First-principles data

| Compound | Symmetry | Case | Theory | Remark | Result | measured |
|---|---|---|---|---|---|---|
| Li1 Mg1 O3 Tl1 | Imm2 | - | GGA-PBEsol | without LO-TO splitting | highest zone-center phonon frequency 556 cm⁻¹ | - |
| Fe1 Si2 | P42/mnm | - | rVV10 | doubtful: it includes the strain energy of another functional's geometry | formation energy -0.05 eV per atom | Fe1 Si2 (Cmce): formation enthalpy -18.6 kcal/mol (298 K) |
| Ga2 Te5 | Cmc21 | - | DFT-LDA | - | mean electron effective mass 0.28 electron masses | - |
| TiPtSi | F-43m | - | DFT-LDA | - | computed smallest direct gap 1.678 eV | - |
| Ag2 Cu1 Mg1 | Pmm2 | - | HSE03 | without LO-TO splitting | highest zone-center phonon frequency 247 cm⁻¹ | - |
| Ag1 Al1 Cu2 | P4/mmm | - | DFT-LDA | doubtful: it relaxed to a cell whose proportions differ from the given one's by over 8%; without LO-TO splitting | highest zone-center phonon frequency 281 cm⁻¹ | - |
| As2 Cu1 Ga3 Se2 | P-4m2 | at 4.5 gigapascals | DFT-LDA | doubtful: differences from other cells or methods may come from unequal k-meshes, smearings or other settings | lowest optical phonon at the zone centre (negative if imaginary) 40.70 cm⁻¹ | - |
| C3 Si2 Zr1 | P3m1 | - | GGA-PBEsol | - | formation energy -0.08 eV per atom | - |